a mean-field microkinetic model on RPBE//rev-vdW-DF2 (worse than guessing on published processes) gives the CpMo(CO)3H/purge/(CH3)3CNH2/purge recipe for thermal ALD of Mo on Mo(110) (doses: 10 Pa for 2 s then 100 Pa for 10 s, with 5 s purges) (remark: this model missed its lab check; the model has no sink for the precursor's carbon, so any that stays limits growth; no growth of Mo, with solid C favoured; that may be false, as this functional puts deposition too far uphill) a net Mo deposition per ALD cycle at 200 °C of 0.00 atoms/nm² and a net Mo deposition per ALD cycle at 400 °C of 0.00 atoms/nm².

a mean-field microkinetic model on optB88-vdW//rev-vdW-DF2 (worse than guessing on published processes) gives thermal MoSi2 ALD (MoO2Cl2 → SiH3Cl) on the Si-terminated (10-11) face of hexagonal-phase MoSi2 (doses: 10 Pa for 2 s then 100 Pa for 10 s, with 5 s purges) (remark: this model missed its lab check; some by-products' volatility is assumed; saturation is unsure, as dense layers rebuild the surface; no growth of MoSi2, with solid SiO2 favoured; that may be false, as this functional puts deposition too far uphill; not yet steady) a net Mo deposition per ALD cycle at 200 °C of 0.00 atoms/nm² and a net Si deposition per ALD cycle at 200 °C of 0.00 atoms/nm².

a mean-field microkinetic model on optB88-vdW//rev-vdW-DF2 (worse than guessing on published processes) gives thermal-mode ALD of Mo3Si, step 1 MoO2Cl2, step 2 Si2H6, on the Si-terminated Mo3Si(110) growth surface (doses: 10 Pa for 2 s then 100 Pa for 10 s, with 5 s purges) (remark: this model missed its lab check; some by-products' volatility is assumed; saturation is unsure, as dense layers rebuild the surface; no growth of Mo3Si, with solid SiO2 favoured; that may be false, as this functional puts deposition too far uphill) a net Mo deposition per ALD cycle at 200 °C of 0.00 atoms/nm², a net Si deposition per ALD cycle at 200 °C of 0.00 atoms/nm², a net Mo deposition per ALD cycle at 300 °C of 0.00 atoms/nm², a net Si deposition per ALD cycle at 300 °C of 0.00 atoms/nm², a net Mo deposition per ALD cycle at 400 °C of 0.00 atoms/nm² and a net Si deposition per ALD cycle at 400 °C of 0.00 atoms/nm².